First-principles data

According to HSE06 + one-dimensional multiphonon theory, carbon replacing aluminum neighboring an oxygen vacancy (C_Al–V_O) in α-aluminium oxide (space group #167) (total magnetic moment 1 μB for q = 0 and 2 μB for q = -1) (remark: it has rearranged away from the named sites; one charge is never the lowest (negative U); the same atoms are lower as another defect; the carrier changes its orbital on the way; one vibration describes it poorly; from an extrapolated curve; such values missed their lab check badly, and real capture can be far faster) has a direct multiphonon electron capture cross-section at 300 K, charge state 0 of 1e-14 cm², a direct multiphonon electron capture cross-section at 150 K, charge state 0 of 1.2e-14 cm², a direct multiphonon electron capture cross-section at 450 K, charge state 0 of 1.1e-14 cm², a C_n (300 K, direct multiphonon capture, defect charge q = 0 before capture) of 1.9e-07 cm³/s and an apparent activation energy for thermally activated electron capture, from σ_n(T) near 300 K, capture at charge 0 of 0.00 eV.

According to transition-state theory on RPBE with r²SCAN+rVV10's prefactor, a single Sn adatom on bare CoSi2(111), ending in a Si-Co-Si trilayer (remark: the same calculation in r2SCAN+rVV10 missed its lab check on barriers) has a rate constant k_hop(25 °C) per path, easiest direction of 22 s⁻¹, a rate constant k_hop(100 °C) per path, easiest direction of 3500 s⁻¹, a rate constant k_hop(250 °C) per path, easiest direction of 1.1e+06 s⁻¹ and a rate constant k_hop(400 °C) per path, easiest direction of 2.8e+07 s⁻¹.

At the rev-vdW-DF2 level, the reaction Ir(hfac)(CO)2* → Ir(hfac)(CO)* + CO* on Ir(211) precovered with 4.4 Al per nm² (1.82 nm² cell, hfac: hexafluoroacetylacetonate) (remark: this method missed its lab check on clean surfaces' barriers; it may split as it lands) shows an activation barrier relative to the adsorbed reactant of 0.34 eV.

At the harmonic transition-state theory on rev-vdW-DF2 level, the elementary step RhCl(PF3)2* → RhCl(PF3)* + PF3* on Rh(211) at an Si precoverage of 4.5 nm⁻² (surface cell area 1.78 nm²) (remark: this method missed its lab check on clean surfaces' barriers; no saddle, as the path falls straight to the products; may be too fast, as any rise to the separated fragments isn't counted; further bonds break past the saddle) shows a log₁₀ of the surface reaction probability per collision from the gas phase at 300 °C of 0.0.

According to HSE06, an interstitial nitrogen atom (N_i) in monoclinic zirconium oxide (space group #14) (total magnetic moment 1 μB for q = +2 and 0 μB for q = +1) (remark: the host also self-traps holes; such barriers missed their lab check, and real ones can be far lower) has a Marcus barrier for valence-band hole capture by the +1 charge state of 0.01 eV.

According to ωB97X-D3(BJ), the gas-phase TS for protolytic formation of IrCl(PF3)4 from IrH(PF3)4 and HCl with release of H2 (via the spin-singlet route) has an absolute value of the imaginary frequency of 602 cm⁻¹, a r_Ir–H (extra reactant–reactant bond) of 1.77 angstrom, an Ir-H Mayer bond order (extra bond between the reactants) of 0.27 and a sum of Hirshfeld charges on the atoms of the first reactant of 0.14 e.

According to r²SCAN+rVV10, the band of the C-C stretch of CH3 bonded to C (the lower in wavenumber of 2 such; 2 modes per cell) at the reacting site before the step O-SiH2(NEt2)* + H2O → O-SiH2(OH)* + HNEt2 (earlier: SiH2(NEt2)2 binds at O-H and loses NEt2 as HNEt2) on amorphous InGaZnO4 surface with 6.9 OH groups per nm² (supercell cross-section 1.2 nm²) (remark: one small patch, and a learned potential made the glass) has an average bond length for the stretching mode of 1.521 angstrom, a longitudinal Cartesian force constant between the bonded atoms of 18.3 eV/Å² and a band composition (share of the assigned motion) of 25 %.

According to r²SCAN on r²SCAN+rVV10 geometries, a slab model of the tetragonal ZrO2 (101) surface (P42/nmc, free-standing, 6 cation layers) (indexed on a 3.6 × 3.6 × 5.2 Å cell, bare, doped with 1 Al for Zr and 1 F for O per 45 Å² cell, dopants in the middle layers) (remark: not checked against measurements) has an energy of solution per Al ion, corundum and HF taken up, monoclinic ZrO2 and H2O given off of 0.140 eV per Al and an absolute change on doping in the vacuum-level difference between the two faces of 0.03 eV.

At the r2SCAN level, titanium replacing aluminum neighboring zirconium replacing aluminum (Ti_Al–Zr_Al) in 2H-aluminium nitride (charge state -2) (remark: such values missed their lab check) shows an initial-state ΔBE(N 1s) vs. defect-free crystal (single atom at r = 1.6 Å from defect center) of -1.93 eV, an initial-state ΔBE(N 1s) vs. defect-free crystal (single atom at r = 2.0 Å from defect center) of -1.05 eV, an initial-state chemical shift of the N 1s binding energy with respect to the defect-free host, averaged over 2 atoms located 2.8 Å from the center of the defect of -1.50 eV, an initial-state ΔBE(N 1s) vs. defect-free crystal (single atom at r = 2.9 Å from defect center) of -1.19 eV, an initial-state ΔBE(N 1s) vs. defect-free crystal (single atom at r = 3.0 Å from defect center) of -1.19 eV and an initial-state ΔBE(N 1s) vs. defect-free crystal (single atom at r = 3.6 Å from defect center) of -1.27 eV.

At the r2SCAN level, an O atom (bonded to 3 Ga; 2.83 Å from the defect) at an O vacancy holding one H (charge +1; as H on metal; the missing O was bonded to 2 Ga and 1 Zn; nearest metals Zn at 1.6 Å, Ga at 1.7 Å, Ga at 3.1 Å, Ga at 3.1 Å and Ga at 3.3 Å) in a-InGaZnO (In:Ga:Zn = 1:4:1) (remark: not checked against measurements; a learned potential made the glass; without the cell's charged background, about 0.2 eV higher per unit of positive charge; with the core hole its sign may differ) shows an initial-state O 1s binding energy relative to the average for oxygen in the defect-free film of 0.36 eV and a ΔE_B(O 1s, initial state) with respect to the same site in the defect-free cell of -0.21 eV.

According to HSE06, tin replacing silicon neighboring tin replacing silicon (Sn_Si–Sn_Si) in alpha-quartz silicon dioxide (space group #154) (charge -1, spin 1/2, about C1 symmetry, nucleus: O with 2 Sn at 1.97 to 2.03 Å, with the most spin) (remark: a lower, rearranged state exists) has a ¹⁷O HFC principal value A_ii (lowest in magnitude) of -45.5 MHz, an intermediate-magnitude principal value of the ¹⁷O hyperfine tensor of -45.8 MHz, a ¹⁷O HFC principal value A_ii (greatest in magnitude) of -228 MHz and a core-polarization contribution to the ¹⁷O isotropic hyperfine coupling constant of 51.1 MHz.

At the PBEsol on rescaled r²SCAN geometries level, the defect pair of chlorine and off-center oxygen, each replacing one nickel atom, in cubic NiAl (nickel monoaluminide) (space group #221) (structure type: CsCl, supercell: 108 sites, pair distance: 5.19 Å, site-to-site distance: 4.05 Å, shared host neighbors: none, O coordination: 4 Al + 1 Ni) (remark: not checked against measurements; may include binding to the vacancy beside O; the interaction reaches far, so further shells and periodic images may matter) shows a binding energy (positive for attraction) of 0.034 eV.